DFT results

At the PBEsol level, ordered In0.2Al0.8P0.2As0.8 (R3m, No. 160) (ε_[0001] = +1.5%, uniaxial) shows a volume per atom of 23.5 A^3/atom.